ThHfSi₂O₈ (I4̄m2, no. 119)
functional: MACE-MPA-0 (machine-learned potential)
bulk modulus B0: 173 GPa